Calculated properties

With rev-vdW-DF2, we obtain for the band of the rock of NH2 bonded to Si (the 2nd highest in wavenumber of 3 such; one mode per cell) at the reacting site after the step N-H* + Hf(NEtMe)4 → N-Hf(NEtMe)3* + HNEtMe on β-Si₃N₄(0001) surface terminated with 6.0 NH₂ and 6.0 NH per nm² (1.5 nm² cell) (remark: such values missed their lab check in r2SCAN+rVV10; the product may have lower forms; less sure, as it couples to atoms that were held) a harmonic frequency ω of 838 cm⁻¹.

With r2SCAN meta-GGA, we obtain for a nearest-neighbor Sn_{Hf}–Nᵢ pair in monoclinic HfO₂ (charge -1, at a 3-fold site of O, C1 symmetry, local vibrational mode: the only one, mainly a stretch of O-N) (remark: its lab check passed, but had no case like this) a harmonic frequency ω of 971 cm⁻¹, a harmonic vibrational frequency with the defect's ¹⁴N replaced by ¹⁵N of 954 cm⁻¹ and a harmonic vibrational frequency with ¹⁸O substituted for ¹⁶O at an O site 1.45 Å from the defect N atom of 949 cm⁻¹.

Calculations on C on O's site next to interstitial K in alpha-quartz SiO2 [P3221] (charge 0, C1 symmetry, local vibrational mode: the highest of 2, in a phonon gap) with r2SCAN meta-GGA (remark: its lab check passed, but had no case like this) yield a harmonic frequency ω of 982 cm⁻¹ and a harmonic wavenumber ν̃ with the defect's carbon-12 atom replaced by carbon-13 of 953 cm⁻¹.

Calculations on the band of the bend of SiH bonded to Ge and two Si (mixed with the bend of SiH bonded to three Si; the higher in wavenumber of 2 such; one mode per cell) at the reacting site after the step SiH2* → SiH* + H* (bridging neighbouring atoms of two dimers in one row (Si and Ge)) on otherwise adsorbate-free Si(001)(2×1) (2.4 nm² cell) with rev-vdW-DF2 (remark: the product may have lower forms) yield a harmonic frequency ω of 601 cm⁻¹.